Computed values

We ran ωB97X-D3(BJ) on the pre-reaction complex of the gas-phase protolysis WOF4 + N2H4 → WO(NH2NH)F3 + HF (spin singlet) and found that its H-F distance (bond that the reaction forms) is 2.42 Å and its H-F Mayer bond order (bond that the reaction forms) is 0.00.
We ran B3LYP-D4/C-PCM on H3O⁺-mediated Si–N bond hydrolysis in Si(NH2)3–NHCH3 (SiCN cluster model) in aqueous solution (explicit solvation by 3 further H2O, 1 mol dm⁻³ etchant, by an associative mechanism) (remark: this method missed its lab check; probably overstates the barrier, as another protonated group would leave first; ωB97M-V's Si-N barriers are far below those from measured etch rates) and found that its Gibbs energy rise at 25 °C (between the two points that set ωB97M-V's barrier) is 28.9 kJ/mol.
When an O vacancy near the interface of amorphous SiO2 on amorphous InGaZnO4 (0.1 Å into the amorphous SiO2 from interface 2, total charge +1, reaction: H in the O vacancy → the vacancy + H on a nearby anion) is calculated with r2SCAN (remark: one path at one site in one model; not checked against measurements), the forward barrier is 1.76 eV, the reverse barrier is 1.38 eV and the reaction energy (final less initial state) is 0.38 eV.
When the metathesis reaction SiH(CH3)3 + Si2H6 → SiH2(CH3)2 + CH3SiH2SiH3 in the gas phase is calculated with PBE0-D3(BJ)//ωB97X-D3(BJ) (remark: not checked against measurements), the reaction enthalpy at 298 K is 5.1 kJ/mol.